Boltzmann equation in PBEsol gives delafossite CuRhO2 (temperature: 300) a mean lattice thermal conductivity at 300 K by the Boltzmann equation in PBEsol of 63.14 W/(m K), a lattice thermal conductivity in its worst direction at 300 K by the Boltzmann equation in PBEsol of 60.60 W/(m K), a ratio of the best direction's lattice thermal conductivity to the worst's at 300 K by the Boltzmann equation in PBEsol of 1.06, a mean width of the phonons, as a share of their frequency, at 300 K by the Boltzmann equation in PBEsol of 0.77 % and a share of the lattice thermal conductivity that is tunnelling between modes at 300 K by the Boltzmann equation in PBEsol of 0.14 %.
r2SCAN+U gives ZnNi3O4 (Pm-3m, No. 221) (temperature: 300, grain: 20) a share of the heat-carrying phonons' scattering that is by four-phonon collisions at 300 K by the Boltzmann equation in r2SCAN+U of 7.9 % and a free path beyond which half of the heat is carried at 300 K by the Boltzmann equation in r2SCAN+U of 268.7 nm.
r2SCAN gives LiSc6B8N3 (P-3m1, No. 164) a calculated band gap of 0.00 eV.
r2SCAN predicts that CoNi4Be8 (C2/m, No. 12) has a shear modulus of 129 GPa and a Young's modulus of 312 GPa.